Computed values

At the ωB97M-V/SMD//B3LYP-D4 level, the second transition state in the aqueous cleavage of the Ge-O bond of Ge(OH)3-OSiH3 (a cluster model of SiGe's oxide) by OH⁻ (6 further explicit waters, etchant at 1 mol/L, associative path; at this point: H transfer) shows a Wiberg bond order (WBO) of the germanium–oxygen bond to the leaving group of 0.60, a charge of the central Ge in Knizia's intrinsic atomic orbital scheme of 1.71 e and an IAO partial charge of the leaving oxygen atom of -1.01 e.
At the ωB97M-V/SMD//B3LYP-D4 level, transition state 2 of the aqueous-phase Ge(OH)3-OGe(OH)3 + HF reaction (Ge–O scission, cluster model of GeO2) (4 further explicit waters, etchant at 1 mol/L, associative path; at this point: Ge-O breaks and H transfer) shows a Wiberg bond order (WBO) of the germanium–oxygen bond to the leaving group of 0.39, a charge of the central Ge in Knizia's intrinsic atomic orbital scheme of 1.76 e and an IAO partial charge of the leaving oxygen atom of -0.88 e.